Simulation summary

formula & symmetry & case & theory & remark & result \\
\hline
BaCuO$_6$I & #149 & neutral Li at an interstitial site, simulation box of 54 atoms & N12 & - & total spin magnetic moment of the cell 11 μB; highest spin moment of any atom 0.784 μB \\
chalcopyrite-type ZnGeP$_2$ & - & Ir dopant on a Zn site, on 1 of 8 sublattice sites & HSE06 hybrid DFT & doubtful & total spin magnetic moment of the cell 0.999 μB \\